DFT results

Q: What does HSE06 on r2SCAN geometries give for an O atom (bonded to 4 In; to 3 In without the defect; 3.19 Å from the defect) at an O vacancy holding two H (charge 0; as two H on metals; the missing O was bonded to 3 In; nearest metals In at 1.8 Å, In at 2.3 Å, In at 2.4 Å, In at 3.1 Å and In at 3.3 Å) in In-Zn-O in the amorphous phase (In:Zn at. ratio 5:1) (remark: such values missed their lab check; a learned potential made the glass)?
A: The ¹⁷O quadrupolar coupling constant C_Q is 2.75 MHz.

Q: What does HSE06 on r2SCAN geometries give for an O atom (bonded to 1 In and 2 Ga; 2.99 Å from the defect) at an O vacancy (charge +2; the missing O was bonded to 2 Ga; nearest metals Ga at 2.7 Å, Ga at 2.7 Å, Ga at 2.9 Å, Ga at 2.9 Å and Ga at 3.4 Å) in In-Ga-O in the amorphous phase (In:Ga at. ratio 1:5) (remark: such values missed their lab check; a learned potential made the glass; includes a lasting rearrangement of the glass)?
A: The ¹⁷O quadrupolar coupling constant C_Q is 4.17 MHz.

Q: What does LAK on r2SCAN geometries give for an O atom (bonded to 3 In and 1 Ga; 3.72 Å from the defect) at an O vacancy holding one H (charge +1; as H on metal; the missing O was bonded to 4 In; nearest metals In at 2.2 Å, In at 2.2 Å, In at 2.4 Å, In at 2.6 Å and In at 3.6 Å) in In-Ga-O in the amorphous phase (In:Ga at. ratio 2:1) (remark: such values missed their lab check; a learned potential made the glass)?
A: The ¹⁷O quadrupolar coupling constant C_Q is -1.34 MHz.

Task: estimate the LAK on r2SCAN geometries result for an O atom (bonded to 3 Ga; 3.34 Å from the defect) at an O vacancy with one H 3.9 Å away (charge +1; as H on metal; the missing O was bonded to 3 Ga; the metals nearest to the vacant site are Ga at 1.8 Å, Ga at 2.1 Å, Ga at 2.4 Å, Ga at 2.9 Å and Ga at 3.2 Å) in Ga-Zn-O in the amorphous phase (Ga:Zn at. ratio 5:1) (remark: such values missed their lab check; a learned potential made the glass).
Answer: ¹⁷O quadrupolar coupling constant C_Q 4.49 MHz

Task: estimate the LAK on r2SCAN geometries result for an O atom (bonded to 2 In and 1 Ga at 1.81 to 2.35 Å) in In-Ga-O in the amorphous phase (In:Ga at. ratio 1:2) (quenched structure 7, no defects) (remark: such values missed their lab check; a learned potential made the glass; the sign means little, as η is near 1).
Answer: ¹⁷O quadrupolar coupling constant C_Q 4.39 MHz

Q: What does LAK on r2SCAN geometries give for an O atom (bonded to 3 Ga at 1.88 to 1.92 Å) in amorphous Ga-Zn oxide (Ga:Zn = 2:1) (defect-free, quenched sample 6) (remark: such values missed their lab check; a learned potential made the glass)?
A: The ¹⁷O quadrupolar coupling constant C_Q is 5.64 MHz.

Task: estimate the HSE06 on r2SCAN geometries result for an O atom (of a hydroxyl; neighbours Zn at 2.07 Å (which has 4 O), In at 2.17 Å (5 O), Zn at 2.21 Å (4 O); H at 0.974 Å; 0.97 Å from the defect) at an O vacancy holding two H (charge +2; as one H on metal and a hydroxyl; the missing O was bonded to 2 In and 2 Zn; nearest metals In at 2.1 Å, Zn at 2.1 Å, Zn at 2.4 Å, In at 2.8 Å and Zn at 3.0 Å) in In-Zn-O in the amorphous phase (In:Zn at. ratio 1:2) (remark: such values missed their lab check; a learned potential made the glass).
Answer: ¹⁷O quadrupolar coupling constant C_Q -6.20 MHz and EFG asymmetry parameter η 0.15

Task: estimate the r²SCAN result for an O atom (bonded to 2 In and 1 Zn; 2.90 Å from the defect) at an O vacancy holding one H (charge -1; as H on metal; the missing O was bonded to 3 In; nearest metals In at 1.7 Å, In at 1.8 Å, In at 2.2 Å, Zn at 3.1 Å and In at 3.2 Å) in InGaZnO4 in the amorphous phase (remark: such values missed their lab check; a learned potential made the glass; it may ionize in a larger cell; metals trap two of the electrons, and in HSE06 such forms are almost never as stable as charge +1).
Answer: ¹⁷O quadrupolar coupling constant C_Q 3.66 MHz and EFG asymmetry parameter η 0.09